With r2SCAN+rVV10, we obtain for a Te_Sb center in AlSb a closest tellurium–aluminum distance, charge state -1 of 2.70 angstrom and a magnitude of the Te displacement from its lattice site for defect charge -1 of 0.24 angstrom.
With HSE06, we obtain for a Te_As center in AlAs a closest tellurium–aluminum distance, charge state +1 of 2.67 angstrom and a magnitude of the Te displacement from its lattice site for defect charge +1 of 0.01 angstrom.